DFT results

## Cs2RbInF6 (Fm-3m), -4.5% uniaxial strain along [111]
PBE+D3(BJ) results
effective mass of electrons: 0.51 mₑ

## ScNbO4 (Cmmm)
GGA-PBEsol results
effective mass of electrons: 0.82 mₑ

## Ba2SrTi3O9 (Pm), +1.2% biaxial strain in the (001) plane
WC results
effective mass of electrons: 0.58 mₑ

## Ge3SiO8 (C2/m)
GGA-PBEsol results
effective mass of electrons: 0.28 mₑ

## Cu2InScO4 (P-31m), +3% uniaxial strain along [0001], other dimensions held
GGA-PBE results
effective mass of electrons: 0.60 mₑ

## PbHfN2 (P4/nmm)
r2SCAN meta-GGA results
effective mass of electrons: 0.23 mₑ

## MgZn3O4 (Amm2), -3.6% biaxial strain in the (010) plane
PBE+D3(BJ) results
effective mass of electrons: 0.24 mₑ

## Mo3WS8 (Imm2), +1.5% uniaxial strain along [001]
GFN1-xTB (tight binding) results
effective mass of electrons: 0.81 mₑ